First-principles data

A titanium atom occupying a vanadium lattice site (10-fold site) in VNi (Pnma, No. 62) (1/16 substitution) was studied in r2SCAN+SOC (remark: doubtful: it includes the strain energy of another functional's geometry), where its substitution energy equals -0.60 eV.
Within DFT (r2SCAN), a neutral Ir vacancy (site 2 of 3) in Ca2Ir4ZnGa3 (P-4m2) (40-atom cell, from the pure elements) is found to have a ΔEf of 1.30 eV.
Within DFT (LDA), Zr2NbAg (P4/mmm, No. 123) is found to have an electronic DOS in a window of about ±0.2 eV centered on the Fermi energy of 1.069 states/eV per atom and a Fermi velocity averaged over the Fermi surface of 3.205 10⁵ m/s.
the CaZn(11-20) surface (R-3m, No. 166) (t_film = 4.3 Å) was studied in HSEsol, where its electronic DOS in a window of about ±0.2 eV centered on the Fermi energy equals 0.716 states/eV per atom.
the YNi4Sb2(100) surface (P42/mnm, No. 136) (t_film = 11.1 Å) was studied in optB86b-vdW (remark: doubtful: the cells may differ in a second way, such as a distortion that only some of them made, so their differences needn't come from the stated change), where its work function Φ equals 4.16 eV.
Within DFT (r2SCAN), the (110) surface of Mg2AuAg (Fm-3m) (18.5 Å film) is found to have an electronic DOS in a window of about ±0.2 eV centered on the Fermi energy of 0.290 states/eV per atom.
A neutral antimony monovacancy (site 2 of 4) in In3Ga4Sb7 (I-4m2, No. 119) (28-site supercell, all Δμ = 0 relative to the elemental phases) was studied in r2SCAN+D3(BJ), where its ΔEf equals 2.56 eV.
ordered In0.5Ga0.5As (P-4m2, No. 115) was studied in r2SCAN+D3(BJ)-ATM, where its E_f equals -0.39 eV per atom.
Within sX-LDA, a neutral arsenic-on-phosphorus antisite defect (site 2 of 2) in ordered InP0.5As0.5 (Cc, No. 9) (cell size N_atoms = 32) is found to have a calculated widest DOS gap near the Fermi level EF of 0.427 eV and a calculated electronic gap between occupied and empty levels of 0.427 eV.
V2FePt3 (Cmmm, No. 65) was studied in DFT (r2SCAN) (remark: not the ground state), where its net magnetization equals 0.48 Bohr magnetons per atom.
A bromine atom occupying a sulfur lattice site (next to 1 Hf) in Ba2HfOS3 (Immm, No. 71) (1/15 substitution) was studied in hybrid DFT (HSE06) (remark: doubtful: it includes the strain energy of another functional's geometry), where its substitution energy equals 0.67 eV.
A gold atom occupying a cobalt lattice site in Ru6CoCuAl8 (P4/mmm, No. 123) (1/4 substitution) was studied in DFT-PBEsol, where its electronic DOS in a window of about ±0.4 eV centered on the Fermi energy equals 0.585 states/eV per atom.
Within HSE12, the MgHfSn2(11-20) surface (R-3m, No. 166) (t_film = 8.3 Å) is found to have a calculated band gap of 0.00 eV.
V2WRh (P4/mmm, No. 123) was studied in DFT (r2SCAN), where its unit cell dimension a equals 3.043 Å and its c equals 6.055 Å.
A neutral silicon monovacancy (next to 2 Ge and 2 Si) in Si3Ge2Sn (I-4m2, No. 119) (30-site supercell, all Δμ = 0 relative to the elemental phases) was studied in hybrid DFT (HSE06) (remark: doubtful: it includes the strain energy of another functional's geometry), where its ΔEf equals 1.29 eV.
Within DFT-PBEsol, a bismuth atom occupying a titanium lattice site (site 2 of 3) in Ti10Ga6N (P-31m, No. 162) (1/20 substitution) is found to have an electronic DOS in a window of about ±0.4 eV centered on the Fermi energy of 0.845 states/eV per atom.
MnAg6Pt2 (Immm) was studied in DFT (r2SCAN), where its electronic DOS in a window of about ±0.4 eV centered on the Fermi energy equals 0.262 states/eV per atom, its near-EF spin polarization equals 1.35 % and its max. atomic spin moment ms equals 4.222 μB.
Within hybrid DFT (HSE06), the YScAu2Ga2(11-20) surface (P-3m1, No. 164) (t_film = 8.8 Å) is found to have a calculated band gap of 0.00 eV.
Within SCAN+rVV10, SrVO3 (R-3m, No. 166) (remark: doubtful: the cells may be in different spin or electronic states, so their differences needn't come from the stated change) is found to have an electronic DOS in a window of about ±0.4 eV centered on the Fermi energy of 0.346 states/eV per atom.
A neutral hafnium-on-vanadium antisite defect in HfTa2VC3 (R3m, No. 160) (28-site supercell, all Δμ = 0 relative to the elemental phases) was studied in DFT (r2SCAN), where its ΔEf equals -0.60 eV.
A free-standing 2D crystal of Hf2Zr3Se7Te3 (Cm, No. 8) (1L) was studied in v2-sregTM, where its ionization potential (IP) equals 5.12 eV.
An yttrium atom occupying a calcium lattice site in Co-åkermanite (Ca2CoSi2O7) (1/8 substitution) was studied in DFT-PBEsol, where its substitution energy equals -0.17 eV.
Within MACE-MPA-0 (machine-learned potential), a neutral ytterbium monovacancy in YbMgGe (Pnma, No. 62) (24-site supercell, all Δμ = 0 relative to the elemental phases) is found to have a ΔEf of 2.67 eV.
Within TM, the SrScPd2Al(100) surface (I-4m2, No. 119) (t_film = 6.4 Å) is found to have an electronic DOS in a window of about ±0.2 eV centered on the Fermi energy of 0.757 states/eV per atom.